Computed values

DyZrB₄ in #191; r2SCAN meta-GGA; D_calc: 7.39 g/cm3; E_hull (compound itself excluded from the hull): -11 meV per atom; total DOS at the Fermi energy: 0.22 per eV per atom
KZrS₂ in #166; r²SCAN+rVV10; D_calc: 3.64 g/cm3; E_hull (compound itself excluded from the hull): -1 meV per atom; cohesive energy (E_coh): 5.05 eV per atom; total DOS at the Fermi energy: 0.40 per eV per atom
BiClF₂ in #164; r²SCAN+rVV10; D_calc: 5.92 g/cm3; cohesive energy (E_coh): 3.52 eV per atom
Rb₂CuIrF₆ in #225; r²SCAN+rVV10; D_calc: 6.20 g/cm3; E_hull (compound itself excluded from the hull): 155 meV per atom; cohesive energy (E_coh): 4.04 eV per atom